Simulation summary

crystal & symmetry & system & method & remark & result \\
\hline
Bi2 Pb2 Se5 & P$\bar{3}$m1 & - & LDA (VWN) & - & theoretical E$_{g}$ (direct) 0.290 eV \\
Pb1 Se2 Sn3 Te2 & I4/mmm & biaxially strained by +1.5% in the (001) plane & DFT (LDA) & - & unit-cell parameter a 6.188 Å; crystallographic density D$_{x}$ 6.949 g/cm³; maximum distance from Se to its first-shell neighbors 3.094 Å; (001) out-of-plane strain -0.131 % \\
B6 N5 P1 & Cm & biaxially strained by +2% in the (010) plane & DFT (r2SCAN) & - & maximum distance from P to its first-shell neighbors 1.878 Å; (010) out-of-plane strain -0.455 % \\
Be2 Cd1 O4 Zn1 & Pm & -1.5% strain applied along the [100] axis & DFT-PBEsol & - & maximum distance from Be to its first-shell neighbors 1.753 Å; mean strain normal to the load axis 0.391 % \\
ScGaN2 & P3m1 & - & HSEsol & - & theoretical bandgap 3.41 eV \\
FeGa4 & Im-3m & - & PET-OMat-S (machine-learned potential) & - & ΔH$_{f}$ -0.12 eV/atom \\
Cl6 Fe1 Sc1 & - & nanosheet, strained +2% along both in-plane axes & hybrid DFT (HSE06) & - & ionisation energy 8.78 eV \\
SnSi3 & P3m1 & -1.6% biaxial strain in the (0001) plane & revPBE & - & theoretical bandgap 0.00 eV \\
C2 Nb3 V1 & P3m1 & shear strain of +3% between the [1$\bar{1}$00] and [11$\bar{2}$0] directions & DFT-PBE & doubtful: the k-mesh, or the interpolation on it, may be too coarse & lowest q = 0 optical phonon frequency ν$_{opt}$ (minus sign if imaginary) 63.07 1/cm \\
Ga1 In1 & R$\bar{3}$m & - & DFT (LDA) & - & ΔH$_{f}$ 0.07 eV/atom \\
Al1 Li3 & I4/mmm & - & DFT-PBEsol & - & average volume per atom 16.9 A^3/atom \\
PtInAl & F-43m & +2.4% biaxial strain in the (001) plane & DFT (LDA) & without LO-TO splitting & highest optical phonon frequency at Γ 246 1/cm \\
Cl1 Cs1 I1 Rb1 & P4mm & biaxially strained by -1.2% in the (001) plane & MACE-MPA-0 (machine-learned potential) & - & average volume per atom 49.8 A^3/atom \\
KAlHf2O6 & P4/mmm & - & DFT (r2SCAN) & - & ΔH$_{f}$ -2.71 eV/atom \\
B2 N1 P1 & P3m1 & -0.5% strain applied along the [1$\bar{1}$00] axis & DFT-PBEsol & - & unit-cell parameter a 2.866 Å; c 4.855 Å; crystallographic density D$_{x}$ 3.193 g/cm³; average nearest-neighbor distance ⟨d$_{NN}$⟩ 1.685 Å; minimum distance from P to its nearest neighbors 1.841 Å; maximum distance from P to its first-shell neighbors 1.974 Å \\
O2 Pb1 Se1 Zr1 & P4/mmm & under 3 GPa pressure & DFT (r2SCAN) & - & electron effective mass m* 0.15 mₑ \\